First-principles data

Ti3C2O (010) surface (No. 12), 4.5 Å thick layer | r²SCAN+D3(BJ)-ATM | surface energy σ: 3.02 J/m2
Ti2TaNbC4 (No. 139), neutral V_C (next to 1 Nb, 1 Ta and 4 Ti), relative to the pure elements, supercell of 32 atoms | r²SCAN+SOC | defect formation enthalpy ΔH_f: 0.91 eV
RuCo (No. 156) | optB88-vdW | density of states within about 0.4 eV of the Fermi energy: 1.201 states/eV per atom | spin polarization near the Fermi level: -8.41 % | largest local spin magnetic moment μ_spin: 1.429 μ_B
Ag2HgSiS2Se2 (C2), Te substituting for Se, 1 in 8 | r2SCAN meta-GGA | theoretical widest DOS gap near the Fermi level E_F: 0.519 eV | theoretical ε(lowest unoccupied) − ε(highest occupied): 0.519 eV
Ti5GaSb2 (101) surface (No. 140), 11.5 Å thick layer | HSE06 hybrid DFT | WF: 3.79 eV
YAg8 (110) surface (No. 139), 6.2 Å thick layer | rev-vdW-DF2 | WF: 4.55 eV
hexagonal tripotassium bismuthide (No. 194), As_Bi, sublattice concentration 1/6 | HSE06 hybrid DFT | theoretical widest DOS gap near the Fermi level E_F: 0.496 eV | theoretical ε(lowest unoccupied) − ε(highest occupied): 0.496 eV
LiAg2PSe4 (I-42m) | r2SCAN meta-GGA | V/N: 24.8 Å^3/atom